PBEsol gives the point defect Ir<sub>Ta</sub> in rock-salt TaC in Fm-3m (1 in 16) a substitution energy E<sub>sub</sub> of 4.55 eV.
PBEsol gives Cd substituting for Au (next to 4 Ag, 2 Au and 6 Zn) in Au5Ag2Zn5 in C2/m (1 in 15) a substitution energy E<sub>sub</sub> of 0.40 eV.
HSE06 gives the point defect Cl<sub>F</sub> in scheelite-type BiLiF<sub>4</sub> (1 in 16) a substitution energy E<sub>sub</sub> of 2.54 eV.
vdW-DF2 gives the point defect Rh<sub>Co</sub> in orthorhombic CoNbB<sub>2</sub> in Pnma (1 in 8) (remark: doubtful: it includes the strain energy of another functional's geometry) a substitution energy E<sub>sub</sub> of 0.73 eV.
LDA gives the point defect Pb<sub>Ga</sub> (site 2 of 2) in monoclinic Ga<sub>2</sub>In<sub>3</sub>P<sub>4</sub>As in Cm (1 in 6) (remark: doubtful: it includes the strain energy of another functional's geometry) a substitution energy E<sub>sub</sub> of 1.59 eV.
rev-vdW-DF2 gives the point defect Au<sub>Sc</sub> in trigonal Sc<sub>2</sub>C in P-3m1 (1 in 18) (remark: doubtful: it includes the strain energy of another functional's geometry) a substitution energy E<sub>sub</sub> of 0.98 eV.
PBEsol gives the point defect Zn<sub>Cu</sub> in tetragonal Al<sub>2</sub>CuO<sub>4</sub> in I4<sub>1</sub>/amd (1 in 4) a substitution energy E<sub>sub</sub> of -2.60 eV.
TM gives the point defect Ti<sub>Hf</sub> in cubic Fe<sub>4</sub>MoHf in F-43m (1 in 4) (remark: doubtful: it includes the strain energy of another functional's geometry) a substitution energy E<sub>sub</sub> of 0.11 eV.